Calculated properties

bismuth copper sulfide (BiCu3S3) (R3c)
functional: r²SCAN
modulus of rigidity: 19 GPa
modulus of elasticity in tension: 51 GPa

barium iron oxide (Ba4Fe3O8) (I4/mmm)
functional: r2SCAN+U
average volume per atom: 15.7 Å³ per atom

Ba2Zn15Al2 intermetallic (R-3m)
functional: r²SCAN
formation energy: -0.17 eV atom⁻¹

BiCdClS2 (Pnma)
functional: r2SCAN+D3
magnetization M: 0.00 μ_B/atom